Task: estimate the r²SCAN molecular dynamics result for one impact of a neutral 5 eV H atom on bare Cu(111) (incident along the normal, aimed at a point 0.1 Å from the highest Cu atom, on a line that passes 0.10 Å from Cu at the top and 1.36 Å from Cu 2.1 Å below the top, slab at 0 K) (remark: the total energy wasn't well conserved; one trajectory, not a mean; leaves out the loss to the electrons, which may be larger).
Answer: maximum E_recoil over all Cu atoms of the slab 0.35 eV